First-principles data

Formula	Symmetry	Functional	Calculated band gap [eV]
Y2Be2SiO7	P-42_1m	HSE	7.00